DFT results

* 3C-SiC in F-43m, Au on C's site, charge +2, 1 unpaired electron, no free-carrier scattering, 1e20 defects/cm³: r2SCAN + T-matrix and Boltzmann transport (remark: this method missed its lab check on dopants that give free carriers; the defect's scattering is probably a little low; leaves out scattering by the defect's spin or reorientation; rough, as its electronic state depends on the k-points; its structure depends on the supercell's size) average phonon-defect scattering rate at 2 THz due to force-constant changes only 0.47 ns⁻¹, average phonon-defect scattering rate at 3 THz due to force-constant changes only 190 ns⁻¹, average phonon-defect scattering rate at 4 THz due to force-constant changes only 9.9 ns⁻¹, average phonon-defect scattering rate at 6 THz due to force-constant changes only 220 ns⁻¹, average phonon-defect scattering rate at 8 THz due to force-constant changes only 160 ns⁻¹, average phonon-defect scattering rate at 12 THz due to force-constant changes only 120 ns⁻¹